According to derived from HSE06, and from the study of a defect (r²SCAN, against HSE06's band edges), a substitutional B impurity at the C site in copper thiocyanate (P6_3mc) has a depth of the dopant acceptor level from the nearest band edge of 0.85 eV.
According to DFT-HSE06, LiCuSe2 (P2_1/c) has a calculated minimum direct band gap of 1.52 eV and a calculated band gap in the presence of spin-orbit coupling of 1.14 eV.